| Formula | Space group | Case | Functional | Calculated E_gap [eV] |
|---|---|---|---|---|
| Cr₅Ta₃ | Cmmm, orthorhombic | uniaxially strained by +1.5% along [010] | revTPSS | 0.00 |